Calculations on TiReO4 in Cmmm with DFT (r2SCAN) yield a largest atomic moment of 0.87 μB, a magnetisation of 0.00 T, a size of the spin polarisation at Fermi level of 0.00 % and a lead of parallel spins over the best other order of -239.2 meV per magnetic atom.
With DFT (r2SCAN), we obtain for tetragonal Hf10Rh4Zn in I4/mmm a density of 13.35 g/cm³, an energy above competing phases of -1 meV/atom, a cohesive energy of 6.35 eV/atom and a states at Fermi level of 0.63 per eV per atom.
With r2SCAN+U, we obtain for hexagonal La2CuFeO5 in P-6m2 a density of 5.50 g/cm³ and an energy above competing phases of 87 meV/atom.
Calculations on tetragonal Ti4Ta7Mn in P42/mmc with DFT (r2SCAN) yield a bulk modulus of 146 GPa.
With DFT (r2SCAN), we obtain for triclinic ReSi18N30H11 in P1 an energy above competing phases of 76 meV/atom and a cohesive energy of 5.27 eV/atom.
With DFT (r2SCAN), we obtain for monoclinic BaZrWN4 in P21 a volume of 16.6 Å³/atom.
With DFT (r2SCAN), we obtain for orthorhombic Sc5MgSi in Pbcm an energy of formation of -0.23 eV/atom.
With r2SCAN+U, we obtain for Na2MnO4 in Cmcm a bulk modulus of 43 GPa.
With PET-OMat, harmonic, on a structure that the potential relaxed and DFT didn't, we obtain for monoclinic Nd2Tb4O8(O2) in P2/m a lowest optical phonon at Γ (negative if imaginary) by a learned potential of 39 cm⁻¹, a highest phonon at Γ without the LO shift by a learned potential of 832 cm⁻¹, a lowest phonon among the waves that double the cell (negative if imaginary) by a learned potential of 6 cm⁻¹, a most imaginary phonon (negative, or 0 if there is none) by a learned potential of 0 cm⁻¹, a top of the phonon spectrum by a learned potential of 833 cm⁻¹ and a mean phonon frequency by a learned potential of 290 cm⁻¹.
Calculations on cubic AuBe in P213 with RPA on RPBE's orbitals, for r2SCAN's lowest face yield a surface energy by the RPA of 1.46 J/m².
With DFT (r2SCAN), we obtain for TiRu2 in P21/m a calculated band gap of 0.00 eV.
With the learned potential PET-OMATPES, at its own relaxed structure and not DFT's, we obtain for tetragonal TaVGe4 in P4/mmm a volume in a learned potential, at its own relaxed structure of 15.39 Å³ per atom, a formation energy in a learned potential, at its own relaxed structures of -0.082 eV per atom and an energy above rivals in a learned potential, at its own relaxed structures of 161 meV per atom.
Calculations on orthorhombic Ti4Cr2AlSn in Pmmm with PBEsol+DMFT at 600 K with a fixed double counting yield a magnetic ions' share of the states at the poorer edge of the gap by DMFT, taken as 0 if there is no gap or a wide band sets it of 0.00 %.
Calculations on the (10-11) facet of rhombohedral W4Tc in R-3m with DFT (r2SCAN) yield a surface energy of 3.63 J/m2.
Calculations on orthorhombic Gd3O4 in Pmn21 with DFT (r2SCAN) yield a calculated band gap of 0.66 eV.
Calculations on rhombohedral ZnGa2As2 in R-3m with r2SCAN+rVV10 yield a net moment of 0.00 μB/atom.